amorphous SiOₓ with x = 1.75 (modelled as Si40O70), reaction Si-O + HF → Si-F + H-O of one molecule with one Si-O bond, at one 1.63 Å bond picked for a low transition state, with the attacked Si bonded to 4 O, and the leaving O to 2 Si at an angle of 119° to the bond by r2SCAN+rVV10 (remark: the glass is a bond-switching model; the attacked bond doesn't fully break) => zero-point correction to the transition-state energy (relative to the free gas and the empty glass) -0.01 eV, zero-point correction to the reaction energy (from the free gas and the empty glass) 0.10 eV
hydroxylated α-cristobalite SiO2(101) with 4.9 single silanols per nm², reaction O-Ta(NMe2)4* + H → O-Ta(NMe2)3* + HNMe2 (ligand's removal by a hydrogen atom; following O-H* + Ta(NMe2)5 → O-Ta(NMe2)4* + HNMe2; the grafted Ta is bonded to one O of the surface), 1.63 nm² cell by r2SCAN+rVV10 => zero-point correction to the transition-state energy (relative to the separated reactants) 0.13 eV
OSG (SiCOH) with two methyl groups per three Si atoms (modeled as Si27C18O45H54), reaction Si-O + HCl → Si-Cl + H-O of one molecule with one Si-O bond, at one 1.63 Å bond picked for a low transition state, with the attacked Si bonded to 3 O and 1 C, and the leaving O to 2 Si at an angle of 140° to the bond by r2SCAN+rVV10 (remark: the glass is a bond-switching model; rough, as the saddle's unstable mode wasn't resolved) => zero-point correction to the transition-state energy (relative to the free gas and the empty glass) 0.13 eV
amorphous InGaZnO4 surface with an OH density of 6.9 nm⁻², reaction O-H* + Si2Cl6 → O-Si(SiCl3)Cl2* + HCl (first ligand exchange; SiCl3 = trichlorosilyl), 1.16 nm² cell by r2SCAN+rVV10 (remark: one patch of a glass that a learned potential made) => zero-point correction to the transition-state energy (relative to the separated reactants) 0.01 eV, zero-point correction to the reaction energy (from the separated reactants to the separated products) -0.09 eV
hydrogenated amorphous silicon (a-Si:H) containing 10% hydrogen (H12Si108 supercell), reaction Si-Si + HF → Si-F + H-Si of one molecule with one Si-Si bond, at one 2.36 Å bond picked as typical, with the attacked Si bonded to 4 Si, and the leaving Si to 4 Si at angles of 88°, 102° and 111° to the bond by r2SCAN+rVV10 (remark: a learned potential made the glass; some cells of the glass have a lower form; the highest of 2 saddles) => zero-point correction to the transition-state energy (relative to the free gas and the empty glass) -0.12 eV
clean Si(001)-2×1 with a single As atom at the nearest non-bonded equivalent surface site, reaction AsH3(g) → AsH2* + H* (dissociative adsorption) at the two atoms of one dimer (bare Si and bare Si), 2.36 nm² cell by r2SCAN+rVV10 => zero-point correction to the transition-state energy (relative to the separated reactants) -0.01 eV, zero-point correction to the reaction energy (from the separated reactants to the product) 0.06 eV
Al2O3 (amorphous), reaction Al-O + NH3 → Al-NH2 + H-O of one molecule with one Al-O bond, at one 1.77 Å bond picked as typical, with the attacked Al bonded to 4 O, and the leaving O to 3 Al at angles of 115° and 118° to the bond by r2SCAN+rVV10 (remark: a learned potential made the glass; other bonds change too; rough, as the saddle's unstable mode wasn't resolved; the attacked bond doesn't fully break; a higher saddle may lie on the way) => zero-point correction to the transition-state energy (relative to the free gas and the empty glass) 0.13 eV
Ta3N5 (amorphous), reaction Ta-N + H2O → Ta-OH + H-N of one molecule with one Ta-N bond, at one 2.09 Å bond picked as typical, with the attacked Ta bonded to 5 N, and the leaving N to 4 Ta at angles of 97°, 99° and 148° to the bond by r2SCAN+rVV10 (remark: a learned potential made the glass; other bonds change too; the attacked bond doesn't fully break) => zero-point correction to the transition-state energy (relative to the free gas and the empty glass) -0.01 eV, zero-point correction to the reaction energy (from the free gas and the empty glass) 0.09 eV